{"compound": "Ag2ZnIn2S5", "space_group": "#20", "system": "temperature: 900, carriers: holes, doping: 19", "method": "r2SCAN", "AMSET-calculated p-type mobility at 900 K along the axis with the second-highest mobility [cm²/Vs]": 2, "fraction of hole scattering due to polar phonons in the pure crystal at 900 K [%]": 89, "hole POP scattering rate at 900 K (undoped crystal) [per ps]": 360.9, "AMSET-calculated mobility at 900 K for a hole concentration of 10¹⁹ cm⁻³ [cm²/Vs]": 1, "p-type conductivity at p = 10¹⁹ cm⁻³ and 900 K (AMSET) [S/cm]": 2, "peak thermoelectric power factor (PF) for holes along the most favorable axis calculated with AMSET at 900 K [μW/(cm K²)]": 7.1}
{"compound": "CuZn2GaTe4", "space_group": "#121", "system": "temperature: 900, carriers: holes, doping: 19", "method": "r2SCAN", "AMSET-calculated p-type mobility at 900 K along the axis with the second-highest mobility [cm²/Vs]": 28, "fraction of hole scattering due to polar phonons in the pure crystal at 900 K [%]": 91, "hole POP scattering rate at 900 K (undoped crystal) [per ps]": 91.9, "AMSET-calculated mobility at 900 K for a hole concentration of 10¹⁹ cm⁻³ [cm²/Vs]": 25, "p-type conductivity at p = 10¹⁹ cm⁻³ and 900 K (AMSET) [S/cm]": 39, "peak thermoelectric power factor (PF) for holes along the most favorable axis calculated with AMSET at 900 K [μW/(cm K²)]": 22.2}
{"compound": "La3Au3Sb4", "space_group": "#220", "system": "temperature: 900, carriers: holes, doping: 19", "method": "r2SCAN", "AMSET-calculated p-type mobility at 900 K along the axis with the second-highest mobility [cm²/Vs]": 15, "fraction of hole scattering due to polar phonons in the pure crystal at 900 K [%]": 93, "hole POP scattering rate at 900 K (undoped crystal) [per ps]": 59.5, "AMSET-calculated mobility at 900 K for a hole concentration of 10¹⁹ cm⁻³ [cm²/Vs]": 13, "p-type conductivity at p = 10¹⁹ cm⁻³ and 900 K (AMSET) [S/cm]": 24, "peak thermoelectric power factor (PF) for holes along the most favorable axis calculated with AMSET at 900 K [μW/(cm K²)]": 38.4}